Compound, Case, Theory, Remark, Result
an antiparallel bilayer of WSi2N4 sliding from AbBcBbA BaAcAaB to AbBcBbA CbBaBbC stacking, "sites lettered from the bottom, anions in capitals", optB86b-vdW, not checked against measurements, peak interlayer shear stress (out of AbBcBbA BaAcAaB stacking) 1124 MPa
bilayer of GaSe-type GaInSe2 (Se-Ga-In-Se from the bottom) on ZrSe2 sliding from AbC AbbA to AbC BccB stacking, "sites lettered from the bottom, anions in capitals, strained to a common lattice", r2SCAN+rVV10, not checked against measurements; the shear stress is rough, peak interlayer shear stress (out of AbC AbbA stacking) 393 MPa
antiparallel bilayer of GaSe-type AlSe on GaSe sliding from AbbA BaaB to AbbA CbbC stacking, "sites lettered from the bottom, anions in capitals, strained to a common lattice", LDA, not checked against measurements, peak interlayer shear stress (out of AbbA BaaB stacking) 258 MPa
antiparallel bilayer of H-WTe2 on HfS2 sliding from AbC AcA to AbC BaB stacking, "sites lettered from the bottom, anions in capitals, strained to a common lattice", r2SCAN+rVV10, "not checked against measurements; rough, as the gap is nearly or fully closed", peak interlayer shear stress (out of AbC AcA stacking) 502 MPa
parallel bilayer of CdI2-type ZnBr2 on ZrS2 sliding from AbC AbC to AbC BcA stacking, "sites lettered from the bottom, anions in capitals, strained to a common lattice", r2SCAN+rVV10, not checked against measurements; the shear stress is rough, "theoretical interlayer shear strength, sliding out of AbC AbC stacking 294 MPa"